When the point defect La_Y in cubic yttrium(III) oxide (Ia-3, no. 206) (at the 8a Wyckoff position, CN = 6 (O), d_avg = 2.28 Å, growth conditions most favourable for incorporation, Δμ(La) = -7.53 eV, Δμ(Y) = -8.04 eV, zero = pure element) is calculated with r2SCAN with HSE06 band edges (remark: not checked against measurements), the defect formation energy at the valence band maximum (q = 0) is 0.29 eV, the defect formation energy at the valence band maximum (q = -1) is 5.58 eV, the defect formation energy at the valence band maximum (q = -2) is 11.43 eV and the formation energy with the Fermi level at midgap is 0.29 eV.
When a vacancy of O next to interstitial H in Si2N2O (Cmc21) (charge -2, spin 1/2, about C1 symmetry, nucleus: N with 3 Si at 1.70 to 1.83 Å, 3.46 Å from the atom with the most spin) is calculated with HSE06, the smallest-magnitude principal value of the ¹⁴N hyperfine tensor is 39.4 MHz, the ¹⁴N HFC principal value A_ii (second largest in magnitude) is 39.7 MHz, the ¹⁴N HFC tensor principal value of greatest magnitude is 44.9 MHz and the core spin-polarisation contribution to the ¹⁴N Fermi contact term is -0.95 MHz.
When orthorhombic Ca₃Au (Pnma, no. 62) (r2SCAN cell and atomic positions, with b > a > c) is calculated with LAK + Boltzmann transport with a constant mean free path (remark: the same calculation in r2SCAN missed its lab check), the Hall carrier concentration n_H at 295 K (from the magnitude of the mean R_H) is 4.33 ×10²² cm⁻³ and the Hall mobility at 295 K divided by the mean free path in nm is 0.671 cm²/(V s).
When an In atom (bonded to 4 O and 1 H; to 5 O without the defect; 2.16 Å from the defect) at an O vacancy holding two H (charge +2; as one H on metal and a hydroxyl; the missing O was bonded to 4 In; nearest metals In at 1.9 Å, In at 2.2 Å, In at 2.3 Å, In at 2.3 Å and Zn at 3.5 Å) in In-Zn-O in the amorphous phase (In:Zn at. ratio 1:1) is calculated with r²SCAN (remark: such values missed their lab check, which had only other elements; a learned potential made the glass), the ¹¹⁵In quadrupole coupling C_Q (eQV_zz/h) is -235 MHz and the EFG asymmetry parameter η is 0.65.
We ran r2SCAN+rVV10 on a free-standing (101) slab of tetragonal (P42/nmc) Hf₀.₅Zr₀.₅O₂ with 6 cation layers (orientation given in the axes of a 3.6 × 3.6 × 5.2 Å cell, Hf planes alternating with Zr planes, both faces clean) (remark: not checked against measurements) and found that its surface formation energy (mean of both faces) is 1.51 J/m^2, its energy difference E − E_m (m: bulk monoclinic P21/c phase) is 448.7 meV per cation, its ΔE_bulk of the parent phase relative to the m-phase (P21/c) is 94.9 meV per cation and its magnitude of the vacuum-level step across the film is 0.02 eV.
We ran RPBE//r2SCAN+rVV10 on the reaction Ge (second layer) + Si (top layer) → Ge (top layer) + Si (second layer) (direct exchange between the top two layers; the two bonded atoms swap places directly, with no adatom or vacancy to help) on Cl-terminated Si(001)-(2×1) under +1.5% in-plane strain (2.44 nm² supercell) (remark: not checked against measurements) and found that its barrier height is 3.32 eV and its ΔE‡_rev is 3.04 eV.
When the reaction SeOCl(g) + e⁻ → SeCl⁻(g) + O(g) is calculated with ωB97M-V//ωB97X-D3(BJ) (remark: not checked against measurements), the thermodynamic energy threshold E_thr at 0 K is 1.45 eV.
We ran ωB97M-V//ωB97X-D3(BJ) on the gas-phase dissociative electron attachment e⁻ + V(O)Me → VO⁻ + CH3 (remark: not checked against measurements) and found that its thermodynamic energy threshold E_thr at 0 K is 1.27 eV.
We ran r²SCAN on an In atom (bonded to 5 O; 3.56 Å from the defect) at interstitial H (charge -1; as H on metal; nearest metals Zn at 1.6 Å, Zn at 1.7 Å, Zn at 2.7 Å, Zn at 2.7 Å and Zn at 2.8 Å) in In-Zn-O in the amorphous phase (In:Zn at. ratio 1:5) (remark: not checked against measurements; a learned potential made the glass; usually not the lowest form at this charge; without the cell's charged background, about 0.2 eV higher per unit of positive charge; with the core hole its sign may differ) and found that its initial-state ΔBE(In 1s) vs. the In mean in the defect-free film is 0.34 eV and its In 1s binding energy shift in the initial-state approximation, relative to the same atom without the defect is -0.12 eV.
We ran CCSD(T)//ωB97X-D3(BJ) on the gas-phase dissociative ionization e⁻ + GaF(NH2) → Ga(NH2) + F⁺ + 2 e⁻ (remark: not checked against measurements) and found that its thermodynamic energy threshold E_thr at 0 K is 20.82 eV.
We ran ωB97M-V//ωB97X-D3(BJ) on the gas-phase dissociative ionization e⁻ + TaCl5(NH3) → TaCl4(NH3) + Cl⁺ + 2 e⁻ (remark: not checked against measurements) and found that its thermodynamic energy threshold E_thr at 0 K is 16.62 eV.
We ran HSE06 on r2SCAN+rVV10 geometries on oxygen-deficient Ca-doped rutile TiO₂ (2 Ti-site Ca and 2 O vacancies in 8 f.u.) (lowest arrangement found, stress-free, space group Ima2) (remark: not checked against measurements; the rutile cell is probably only metastable; the rutile cell is partly reconstructed) and found that its calculated band gap E_g is 4.24 eV.
When the ligand exchange [Cu(H₂O)₄]⁺ + C₃H₄N₂ → [Cu(C₃H₄N₂)(H₂O)₃]⁺ + H₂O in water (ligand, in any protonation state: pyrazole) is calculated with PBE0-D3(BJ)/SMD//B3LYP-D4 with no outer waters (remark: the same calculation in ωB97M-V/SMD missed its lab check; the method's mean absolute error on like measurements is 8.8 log units), the binding constant expressed as log10 K at 25 °C is 5.7.
We ran r2SCAN+rVV10 on a free-standing (001) film of 8 cation layers cut from polar orthorhombic (Pca21) HfO2 (polar axis c, in-plane lattice relaxed, with areas as cut, bare, faces named by its polarization as cut) (remark: this method missed its lab check; the film left that phase as it relaxed, and what it became depends on the search) and found that its relaxation of the metal-layer spacing d_1,2 compared with the bulk crystal (first layer on the positive side of the polarization) is 3.8 %, its relaxation of the metal-layer spacing d_2,3 compared with the bulk crystal (first layer on the positive side of the polarization) is 6.2 %, its relaxation of the metal-layer spacing d_3,4 compared with the bulk crystal (first layer on the positive side of the polarization) is 4.0 %, its relaxation of the metal-layer spacing d_4,5 compared with the bulk crystal (first layer on the positive side of the polarization) is 5.6 %, its relaxation of the metal-layer spacing d_5,6 compared with the bulk crystal (first layer on the positive side of the polarization) is 4.0 % and its relaxation of the metal-layer spacing d_6,7 compared with the bulk crystal (first layer on the positive side of the polarization) is 6.2 %.
When substitutional C on the Se site in a freestanding puckered SnSe monolayer is calculated with dielectric-dependent range-separated hybrid r2SCAN (remark: an unsure charge correction; such values missed their lab check), the (2+/0) thermodynamic transition level above the valence band edge is 0.25 eV, the (2+/0) thermodynamic transition level below the conduction band edge is 1.94 eV, the charge-state transition energy E(+2/0) on the absolute vacuum scale is -4.83 eV, the (0/2-) thermodynamic transition level above the valence band edge is 1.16 eV, the (0/2-) thermodynamic transition level below the conduction band edge is 1.03 eV and the charge-state transition energy E(0/-2) on the absolute vacuum scale is -3.92 eV.
When Cl_O in a stack of (001)-oriented m-HfO₂ between (001)-oriented TaN electrodes (2.2 angstrom from the electrode's outer atomic plane at interface no. 1, bonding partners 2 Hf and 1 Ta, 7.5×10¹³ per square centimetre) is calculated with GGA-PBEsol (remark: one site in one model; not checked against measurements), the E_f(E_F,electrode) relative to molecular Cl₂ and molecular O₂ is 4.26 eV.